The Si<sub>i</sub>–B<sub>Si</sub> complex in elemental silicon (charge 0, spin 1/2, about Cs symmetry, nucleus: Si with 1 B at 1.98 Å and 3 Si at 2.36 to 2.53 Å, part of the defect, 1.98 Å from the atom with the most spin) was studied in r2SCAN on HSE06 geometries (remark: this charge is never the stable one), where its net spin on the atom (in its Voronoi cell) equals 0.040 electrons.

Within HSE06 hybrid DFT, the Ni<sub>Si</sub> defect in 4H-carborundum (4H polytype, charge +1, spin 1/2, on the hexagonal site of Si, about Cs symmetry, nucleus: Si with 4 C at 1.87 to 1.90 Å, 3.13 Å from the atom with the most spin) is found to have a net spin on the atom (in its Voronoi cell) of 0.011 electrons, a net s spin on the atom (in its PAW sphere) of 0.002 electrons, a net p spin on the atom (in its PAW sphere) of 0.005 electrons and a net d spin on the atom (in its PAW sphere) of 0.001 electrons.